Simulation summary

| crystal | functional | result |
|---|---|---|
| O on Rh(111) exposed to 100 L O2 at 600 K | the mean of r2SCAN and BEEF-vdW | ΔE_ads for the last O atoms to adsorb -1.39 eV; average O adsorption energy -1.65 eV |
| oxygen adsorbed on Al(111) strained by +7.5% | the mean of r2SCAN and BEEF-vdW | E_ad of O at 1/4 ML coverage -4.49 eV; E_ads(O) from 1/4 to 1/2 ML -5.00 eV; adsorption energy of oxygen on increasing the coverage from 1/2 to 1 ML -5.38 eV; adsorption-induced work-function shift ΔΦ at θ = 1/4 ML -0.10 eV; ω_⊥ of adsorbed O at θ = 1/4 ML 361 cm^-1; energy to exchange the top two layers with adsorbed oxygen 0.00 eV/atom |
| Ru(10-15) GB with S_i at site 2 | r2SCAN (our DFT code, on a learned potential's structure, grain ang: 13.5, mesh ang: 32, relaxed ang: 10) | mean segregation energy ΔE_seg per point defect -1.93 eV |
| chemisorbed O on 1 ML of Rh on Os-covered Ru(0001) strained by +3% | r2SCAN (our DFT code) | E_ad of O at 1/4 ML coverage -2.12 eV; adsorption-induced work-function shift ΔΦ at θ = 1/4 ML 0.53 eV |
| F(H3SiO)2Si-OSiH3 + HF + H2O reaction | ωB97M-V (Psi4, basis: jun-cc-pV(Q+d)Z) | activation barrier 0.126 eV |
| Σ = 5 (100) twist boundary in copper with carbon occupying interstice 2 | r2SCAN (CP2K, on a learned potential's structure, mesh ang: 28, transmission mesh ang: 130) | RA 0.564 fΩ m² |
| sulfur dopant replacing germanium at site 3 of atomic plane 5 (coordinated by 1 Ge and 3 Si) at the interface between Si0.5Ge0.5 and amorphous Ti0.50(Si,Ge)0.50, sample 4 | DFT (r2SCAN) | volume change on adding the dopant 9.17 Å³; energy remaining after the dopant is removed -0.00065 eV; absolute residual volume change after dopant removal 0.94 Å³ |
| P_Si in the film at the a-Ti0.50Si0.50/Si interface (sample 8, site 13, neighbors: 6 Ti, 1 Si) | r2SCAN (our DFT code, unrelaxed, k points: 4) | segregation energy ΔE_seg vs. bulk -1.25 eV; change in electron Schottky barrier height -0.01 eV |
| F3Si–OCH3 + HF | CCSD(T) at the basis limit | activation barrier 0.680 eV; E(products) − E(reactants) -0.235 eV |
| C-decorated Σ9(221) GB of Mo (interstitial position 1) | DFT (r2SCAN) | mean segregation energy ΔE_seg per point defect -1.98 eV; γ_GB 1.21 J/m2; excess free volume 0.343 Å; RA 1.011 fΩ m² |
| the insertion of AlCl into H3Si-SiH3 | CCSD(T) (PySCF, basis: cc-pV(T+d)Z) | insertion activation energy ΔE‡ 141.18 kJ mol⁻¹ |
| Sn for Si in plane 3 (site 1, with 4 Si as neighbours) at a contact of amorphous Ti0.50Si0.50 on Si, sample 17 | DFT (r2SCAN) | volume change on adding the dopant 8.43 Å³; energy remaining after the dopant is removed 0.00032 eV; absolute residual volume change after dopant removal 0.074 Å³ |